First-principles data

Task: estimate the PBEsol result for Na_La in m-lanthanum niobate (1 in every 4 substituted).
Answer: energy of substitution 9.37 eV

Task: estimate the optB86b-vdW result for Zn3SiGe2P6 (C2, no. 5) (remark: doubtful: it includes the strain energy of another functional's geometry).
Answer: ΔH_mix relative to ZnGeP2 (P-4m2) and ZnSiP2 (P-4m2) -0.430 meV atom⁻¹

Task: estimate the HSE06 result for KNaNb2O6 (P4/mmm).
Answer: average volume per atom 12.4 Å³/atom

Task: estimate the PBEsol result for Rh2Ta (Pnma, no. 62) (remark: doubtful: it relaxed to a cell whose proportions differ from the given one's by over 8%).
Answer: D(E) averaged from about 0.4 eV below to about 0.4 eV above EF 0.613 states/eV per atom

Task: estimate the PBEsol result for the (110) surface of AgFeSc2 (P4/mmm, no. 123) (4.4 Å slab) (remark: doubtful).
Answer: γ_surf 1.37 J m-2

Task: estimate the r2SCAN result for the (10-10) surface of BaPdAg2In4 (R-3m) (6.7 Å film).
Answer: electron work function 3.70 eV

Task: estimate the HSE12s result for the (100) surface of Al2ZnSc2 (P4/mbm, no. 127) (9.8 Å slab) (remark: doubtful: it includes the strain energy of another functional's geometry).
Answer: γ_surf 1.59 J m-2

Q: What does r2SCAN+SOC give for Ba_i (q = 0) in AlBaGe (P63/mmc, no. 194) (48 atoms/cell)?
A: The D(E) averaged from about 0.4 eV below to about 0.4 eV above EF is 0.389 states/eV per atom.